First-principles data

According to DFT-PBEsol, the orthorhombic VTaNbC3 (010) surface [Imm2] (8.7 Å thin film) has an E_surf of 1.60 J/m^2.
At the SevenNet-0 (machine-learned potential) level, the monoclinic SnGe2O6 (001) surface [C2/c] (8.0 Å thin film) shows an E_surf of 1.30 J/m^2.
At the DFT-PBEsol level, the orthorhombic Au2O3 (010) surface [Fdd2] (6.4 Å thin film) shows an E_surf of 1.30 J/m^2.
At the PET-OMat-S (machine-learned potential) level, the (10-10) surface of Re2N [P63/mmc] (4.9 Å film) shows an E_surf of 1.81 J/m^2.
At the DFT-PBEsol level, the (11-20) surface of ZrCrCN [P3m1] (4.5 Å film) shows an E_surf of 1.96 J/m^2.
At the DFT-PBEsol level, the Ru (10-10) surface (11.8 Å thin film) (remark: doubtful: it includes the strain energy of another functional's geometry) shows an E_surf of 3.54 J/m^2.
At the PET-OMat-S (machine-learned potential) level, the monoclinic PbSnS2 (100) surface [C2/m] (14.4 Å thin film) shows an E_surf of 0.36 J/m^2.
At the DFT (LDA) level, the half-Heusler ScNiSb (110) surface (6.4 Å thin film) (remark: doubtful: it includes the strain energy of another functional's geometry) shows an E_surf of 1.84 J/m^2.
According to DFT-PBE, the (11-20) surface of YAuGe [P63mc] (4.5 Å film) has an E_surf of 1.13 J/m^2.
According to DFT-r2SCAN, the TiN (001) surface (10.4 Å thin film) (remark: doubtful: it includes the strain energy of another functional's geometry) has an E_surf of 1.37 J/m^2.
According to WC, the hcp Cu (10-10) surface (13.1 Å thin film) (remark: doubtful: it includes the strain energy of another functional's geometry) has an E_surf of 1.71 J/m^2. When Cu (Fm-3m) is measured, the mean surface energy is 1.67 J/m² (solid-vapour, used for boundary data at 1065 C).
According to SevenNet-0 (machine-learned potential), the rock-salt InTe (001) surface (15.7 Å thin film) has an E_surf of 0.10 J/m^2.
At the PET-OMAD-S (machine-learned potential) level, the (10-10) surface of wurtzite MgTe [P63mc] (12.0 Å film) shows an E_surf of 0.31 J/m^2.
At the MACE-MPA-0+D3(BJ) (machine-learned potential) level, the (100) surface of In5P2As2Sb [Imm2] (4.4 Å film) shows an E_surf of 0.59 J/m^2.
According to SevenNet-0 (machine-learned potential), the orthorhombic VOTe (100) surface [Cmmm] (9.6 Å thin film) has an E_surf of 0.21 J/m^2.
According to DFT-PBE, the hexagonal CaFCl (11-20) surface [P6_3/mmc] (5.9 Å thin film) has an E_surf of 0.51 J/m^2.